Computed values

tetragonal HfO2:Y,W (P42/nmc, 6.25% Y and 3.12% W relative to all cations), stress-free, one quasi-random Hf29Y2WO64 cell / HSE06 hybrid DFT (remark: not checked against measurements; the tetragonal cell is distorted, and is tetragonal only on average) / shortest edge of the pseudocubic cell: 5.082 Å / middle edge of the pseudocubic cell: 5.087 Å / longest edge of the pseudocubic cell: 5.214 Å
La,Si-codoped m-HfO2 (P21/c), 12.5% La and 6.25% Si per cation site, compensating V_O on 3.12% of O sites, stress-free, one quasi-random Hf26La4Si2O62 cell / DFT (PBEsol) (remark: not checked against measurements; a more distorted form of the stress-free monoclinic phase is lower) / shortest edge of the pseudocubic cell: 5.178 Å / middle edge of the pseudocubic cell: 5.188 Å / longest edge of the pseudocubic cell: 5.348 Å
tetragonal ZrO2:Ge,Ce (P42/nmc, 3.12% Ge and 3.12% Ce relative to all cations), stress-free, one quasi-random Zr30GeCeO64 cell / r2SCAN+rVV10 (remark: not checked against measurements) / shortest edge of the pseudocubic cell: 5.087 Å / middle edge of the pseudocubic cell: 5.091 Å / longest edge of the pseudocubic cell: 5.202 Å
polar orthorhombic (Pca21) HfO2 with Be on 3.12% of the cation sites and compensating vacancies on 1.56% of the O sites, clamped to the polar phase's (111) plane at 0% biaxial strain, in its own lowest orientation, one quasi-random Hf31BeO63 cell / r2SCAN+rVV10 (remark: not checked against measurements) / shortest edge of the pseudocubic cell: 5.025 Å / middle edge of the pseudocubic cell: 5.030 Å / longest edge of the pseudocubic cell: 5.238 Å
Si-doped tetragonal Hf0.75Zr0.25O2 (P42/nmc) with 6.25% of the cation sites substituted, stress-free, one quasi-random Hf23Zr7Si2O64 cell / r2SCAN meta-GGA (remark: not checked against measurements; the tetragonal cell is distorted, and is tetragonal only on average) / shortest edge of the pseudocubic cell: 5.047 Å / middle edge of the pseudocubic cell: 5.057 Å / longest edge of the pseudocubic cell: 5.219 Å
polar orthorhombic (Pca21) Hf0.5Zr0.5O2 with Ba on 3.12% of the cation sites and compensating vacancies on 1.56% of the O sites, clamped to the polar phase's (111) plane at +2% biaxial strain, in its own lowest orientation, one quasi-random Zr16Hf15BaO63 cell / r2SCAN meta-GGA (remark: not checked against measurements) / shortest edge of the pseudocubic cell: 5.099 Å / middle edge of the pseudocubic cell: 5.137 Å / longest edge of the pseudocubic cell: 5.336 Å
tetragonal ZrO2:Ba,Mo (P42/nmc, 3.12% Ba and 3.12% Mo relative to all cations), stress-free, one quasi-random Zr30BaMoO64 cell / r2SCAN+rVV10 (remark: not checked against measurements) / shortest edge of the pseudocubic cell: 5.108 Å / middle edge of the pseudocubic cell: 5.120 Å / longest edge of the pseudocubic cell: 5.241 Å
P21/c Hf0.5Zr0.5O2 with 18.8% of the cations replaced by Tb, charge-balanced by O vacancies at 4.69% site concentration, stress-free, one quasi-random Hf13Zr13Tb6O61 cell / r2SCAN+rVV10 (remark: not checked against measurements) / shortest edge of the pseudocubic cell: 5.194 Å / middle edge of the pseudocubic cell: 5.225 Å / longest edge of the pseudocubic cell: 5.333 Å
non-polar orthorhombic (Pbcn) HfO2 with N on 3.12% of the anion sites and H on 3.12% of the anion sites, stress-free, Hf32O60N2H2 cell / r2SCAN+rVV10 (remark: not checked against measurements) / shortest edge of the pseudocubic cell: 4.914 Å / middle edge of the pseudocubic cell: 5.205 Å / longest edge of the pseudocubic cell: 5.704 Å
tetragonal HfO2:Se (P42/nmc), 3.12% anion-site substitution, stress-free, Hf32O62Se2 cell / r2SCAN+rVV10 (remark: not checked against measurements; the tetragonal cell is distorted, and is tetragonal only on average) / shortest edge of the pseudocubic cell: 5.102 Å / middle edge of the pseudocubic cell: 5.124 Å / longest edge of the pseudocubic cell: 5.264 Å
lanthanum-doped HfO2 in the polar Pca2_1 phase, La on 6.25% of cation sites with compensating V_O on 1.56% of O sites, clamped to the polar phase's (001) plane at +2% biaxial strain, in its own lowest orientation, one quasi-random Hf30La2O63 cell / DFT-LDA (remark: not checked against measurements) / shortest edge of the pseudocubic cell: 4.942 Å / middle edge of the pseudocubic cell: 5.103 Å / longest edge of the pseudocubic cell: 5.315 Å
lanthanum-doped ZrO2 in the polar Pca2_1 phase, La on 6.25% of cation sites with compensating V_O on 1.56% of O sites, clamped to the polar phase's (111) plane at +2% biaxial strain, in its own lowest orientation, one quasi-random Zr30La2O63 cell / r2SCAN+rVV10 (remark: not checked against measurements) / shortest edge of the pseudocubic cell: 5.129 Å / middle edge of the pseudocubic cell: 5.160 Å / longest edge of the pseudocubic cell: 5.343 Å
S-doped monoclinic ZrO2 (P21/c) with S on 1.56% of anion sites, stress-free, Zr32O63S cell / DFT-LDA (remark: not checked against measurements) / shortest edge of the pseudocubic cell: 5.087 Å / middle edge of the pseudocubic cell: 5.207 Å / longest edge of the pseudocubic cell: 5.217 Å
monoclinic P21/c HfO2 co-doped with Sc (12.5%) and W (6.25%) on the cation sublattice, stress-free, one quasi-random Hf26Sc4W2O64 cell / DFT-LDA (remark: not checked against measurements) / shortest edge of the pseudocubic cell: 5.031 Å / middle edge of the pseudocubic cell: 5.125 Å / longest edge of the pseudocubic cell: 5.191 Å
scandium-doped HfO2 in the polar Pca2_1 phase, Sc on 6.25% of cation sites with compensating V_O on 1.56% of O sites, clamped to the polar phase's (111) plane at 0% biaxial strain, in its own lowest orientation, one quasi-random Hf30Sc2O63 cell / DFT (PBEsol) (remark: not checked against measurements) / shortest edge of the pseudocubic cell: 5.023 Å / middle edge of the pseudocubic cell: 5.052 Å / longest edge of the pseudocubic cell: 5.219 Å
non-polar orthorhombic (Pbcn) HfO2 with Sn on 6.25% of the cation sites, clamped to the polar phase's (001) plane at +2% biaxial strain, in its own lowest orientation, one quasi-random Hf30Sn2O64 cell / r2SCAN+rVV10 (remark: not checked against measurements) / shortest edge of the pseudocubic cell: 5.116 Å / middle edge of the pseudocubic cell: 5.340 Å / longest edge of the pseudocubic cell: 5.519 Å
tetragonal ZrO2:Sc,W (P42/nmc, 6.25% Sc and 3.12% W relative to all cations), stress-free, one quasi-random Zr29Sc2WO64 cell / r2SCAN+rVV10 (remark: not checked against measurements) / shortest edge of the pseudocubic cell: 5.079 Å / middle edge of the pseudocubic cell: 5.079 Å / longest edge of the pseudocubic cell: 5.193 Å
gadolinium-doped HfO2, antipolar orthorhombic phase (Pbca), 12.5% of cation sites doped, 3.12% of oxygen sites vacant as compensation, clamped to the polar phase's (111) plane at +2% biaxial strain, in its own lowest orientation, one quasi-random Hf28Gd4O62 cell / r2SCAN+rVV10 (remark: not checked against measurements) / shortest edge of the pseudocubic cell: 5.100 Å / middle edge of the pseudocubic cell: 5.158 Å / longest edge of the pseudocubic cell: 5.269 Å
Ca:Hf0.75Zr0.25O2 in the non-polar Pbcn phase, with Ca on 3.12% of cation sites and compensating V_O on 1.56% of O sites, stress-free, one quasi-random Hf23Zr8CaO63 cell / r2SCAN+rVV10 (remark: not checked against measurements) / shortest edge of the pseudocubic cell: 4.963 Å / middle edge of the pseudocubic cell: 5.196 Å / longest edge of the pseudocubic cell: 5.645 Å
monoclinic (P21/c) ZrO2 with Sc on 12.5% of the cation sites and compensating vacancies on 3.12% of the O sites, clamped to the polar phase's (111) plane at +2% biaxial strain, in its own lowest orientation, one quasi-random Zr28Sc4O62 cell / r2SCAN+rVV10 (remark: not checked against measurements) / shortest edge of the pseudocubic cell: 4.991 Å / middle edge of the pseudocubic cell: 5.127 Å / longest edge of the pseudocubic cell: 5.333 Å
Nd-doped tetragonal (P42/nmc) ZrO2 with Nd on 6.25% of cation sites and compensating vacancies on 1.56% of O sites, clamped to the polar phase's (001) plane at -2% biaxial strain, in its own lowest orientation, one quasi-random Zr30Nd2O63 cell / DFT-LDA (remark: not checked against measurements) / shortest edge of the pseudocubic cell: 4.938 Å / middle edge of the pseudocubic cell: 5.110 Å / longest edge of the pseudocubic cell: 5.129 Å
tetragonal Hf0.5Zr0.5O2:Ca,Ta (P42/nmc, 6.25% Ca and 12.5% Ta relative to all cations), stress-free, one quasi-random Hf13Zr13Ta4Ca2O64 cell / r2SCAN+rVV10 (remark: not checked against measurements; the tetragonal cell is distorted, and is tetragonal only on average) / shortest edge of the pseudocubic cell: 5.069 Å / middle edge of the pseudocubic cell: 5.087 Å / longest edge of the pseudocubic cell: 5.275 Å
antipolar Pbca phase of Hf0.5Zr0.5O2 with Mg and W substituted on 3.12% and 3.12% of the cation sites, respectively, stress-free, one quasi-random Hf15Zr15MgWO64 cell / r2SCAN+rVV10 (remark: not checked against measurements) / shortest edge of the pseudocubic cell: 5.003 Å / middle edge of the pseudocubic cell: 5.060 Å / longest edge of the pseudocubic cell: 5.228 Å